Calculated properties

trigonal Cu7Ti5 (space group P-3m1, #164) was studied in EAM (force field), where its shear modulus (Hill average) equals 37.83 GPa, its Young's modulus (Hill average) equals 102.4 GPa, its elastic constant C11 equals 186.1 GPa, its elastic constant C12 equals 86.37 GPa, its elastic constant C13 equals 80.27 GPa and its elastic constant C33 equals 182.1 GPa. monoclinic Cd3Mg2S6Zn (space group P2/m, #10) (-3% uniaxial strain parallel to [001]) was studied in PET-OMat-S (machine-learned potential), where its energy relative to the unstrained cell equals 4.887 meV/atom and its uniaxial stress, positive in tension equals -2.581 GPa. Within r2SCAN+D3(BJ), triclinic C10H8N2S (space group P-1, #2) (remark: without LO-TO splitting) is found to have a highest zone-center phonon frequency of 3217 cm-1. NiZn2O4 (space group Imma) (-0.75% biaxial strain in the (010) plane) was studied in r2SCAN meta-GGA, where its energy relative to the unstrained cell equals 1.209 meV/atom and its mean in-plane stress, positive in tension equals -2.353 GPa.